According to DFT-r2SCAN, the (0 0 1) face of Ir<sub>3</sub>Co<sub>4</sub> (P-1) (11.6 Å slab) (remark: doubtful: it includes the strain energy of another functional's geometry) has a surface energy per unit area of 2.29 J m⁻².